PBEsol on rescaled r2SCAN geometries predicts that the Mn-C pair (Mn on Cu's site and interstitial C) in Cu (space group Fm-3m) (108-site supercell, 1.86 Å apart, sharing 4 host neighbours, C beside 5 Cu) (remark: not checked against measurements) has a pair binding energy (positive when binding is favorable) of 0.713 eV.
PBEsol on rescaled r2SCAN geometries predicts that the Ru-H pair (Ru on Al's site and interstitial H) in Al (space group Fm-3m) (108-site supercell) (remark: not checked against measurements; takes r2SCAN's k-mesh correction, which is too large for this functional) has an E_bind for the most energetically favourable geometry found (positive if bound) of 0.059 eV.